Computed values

We ran transition-state theory on HSE06-D3(BJ)//r2SCAN+rVV10 on the reaction OH* + H* → H2O(g) (recombinative desorption) at an adatom and the nearest rest atom (N-H and Ga-OH) on otherwise hydrogen-terminated GaN(0001) 2×2 surface with nitrogen adatoms (in-plane supercell area 1.05 nm²) (remark: r2SCAN+rVV10 missed its lab check on barriers; the products lie above the transition state; the saddle may be that of another motion) and found that its log10 of the rate constant of crossing the barrier in s⁻¹ (700 °C) is -0.9, its log10 of the rate constant of crossing the barrier in s⁻¹ (900 °C) is 1.5 and its log10 of the rate constant of crossing the barrier in s⁻¹ (1100 °C) is 3.2. When Rh on Ge's site in rutile GeO2 (space group P42/mnm) (charge +1, spin 1, about D2h symmetry, nucleus: O with 2 Ge at 1.89 to 1.95 Å and 1 Rh at 1.91 Å, 1.91 Å from the atom with the most spin, mean of 4 alike) is calculated with HSE06, the principal ¹⁷O hyperfine value (smallest in size) is 5.38 MHz, the principal ¹⁷O hyperfine value (middle in size) is 6.44 MHz, the principal ¹⁷O hyperfine value (largest in size) is -36.1 MHz and the core-polarization part of the isotropic ¹⁷O hyperfine coupling is 11.1 MHz.